When L12 Al$_3$Ho is calculated with DFT-r2SCAN, the electrical resistivity of a square nanowire 8 nm wide at 300 K (r2SCAN) is 28.5 μΩ cm.
We ran DFT-r2SCAN on tetragonal HfGeS in P4/nmm and found that its electrical resistivity of a square nanowire 8 nm wide at 300 K (r2SCAN) is 54.6 μΩ cm.
We ran DFT-r2SCAN on hexagonal CuSrGe in P-6m2 and found that its electrical resistivity of a square nanowire 8 nm wide at 300 K (r2SCAN) is 25.7 μΩ cm.
We ran DFT-r2SCAN on L10 ZnPt and found that its electrical resistivity of a square nanowire 8 nm wide at 300 K (r2SCAN) is 12.5 μΩ cm.